Simulation summary

With PBEsol+D3(BJ), we obtain for Ga5P4Sb (space group Cm) a calculated band-gap energy of 0.76 eV.
With SG4, we obtain for CaMg2Sb2 (space group P-3m1) (+1.5% [11-20] uniaxial strain) a calculated band-gap energy of 0.44 eV.
Calculations on barium yttrium oxide (BaY2O4) (space group Fd-3m) with DFT-HSE06 yield a calculated band-gap energy of 4.84 eV.
Calculations on Sc3In3GaN7 (space group R3m) with DFT-r2SCAN yield a calculated band-gap energy of 1.46 eV.
Calculations on SrCuYS3 (space group Cmcm) with DFT-HSE06 yield a calculated band-gap energy of 2.30 eV.
With HISS, we obtain for Zr2AlIn (space group I4/mmm) a calculated band-gap energy of 0.00 eV.
With DFT (LDA), we obtain for AlBN2 (space group P-4m2) (under biaxial strain of +2% in the (001) plane) a calculated band-gap energy of 2.60 eV.
With DD-r2SCANH, we obtain for MgMnSe2 (space group Cm) (remark: not the ground state) a calculated band-gap energy of 2.90 eV.